Within r2SCAN+rVV10, the reaction Zn-O + H2S → Zn-SH + H-O of one molecule with one Zn-O bond in a-InGaZnO4 (at one 1.97 Å bond picked for a low transition state and for a low product, with the attacked Zn bonded to 4 O, and the leaving O to 2 Zn and 2 In at angles of 84°, 113° and 166° to the bond, with the molecule beside it, before it reacts) (remark: a learned potential made the glass; other bonds change too) is found to have a d(Zn–O) between the attacked and leaving atoms of 1.98 Å, a distance from the molecule-derived S to the attacked Zn site of 3.05 Å, a distance between the S of the molecule and the transferred H of 1.36 Å and a r(leaving O···transferred H) of 2.44 Å.

Within r2SCAN+rVV10, the reaction Zn-O + NH3 → Zn-NH2 + H-O of one molecule with one Zn-O bond in amorphous ZnSnO3 (at one 2.1 Å bond picked as typical, with the attacked Zn bonded to 6 O, and the leaving O to 3 Zn and 1 Sn at angles of 89°, 107° and 148° to the bond, in the product) (remark: a learned potential made the glass; other bonds change too) is found to have a d(Zn–O) between the attacked and leaving atoms of 3.00 Å, a distance from the molecule-derived N to the attacked Zn site of 2.03 Å, a distance between the N of the molecule and the transferred H of 2.37 Å and a r(leaving O···transferred H) of 1.03 Å.